At the r²SCAN level, Ba3Cr2S6 (#167) (remark: without LO-TO splitting) shows a maximum zone-center phonon frequency (no LO-TO splitting) of 325 cm⁻¹. At the r²SCAN level, BiAlO3 (#26) (remark: without LO-TO splitting) shows a maximum zone-center phonon frequency (no LO-TO splitting) of 754 cm⁻¹.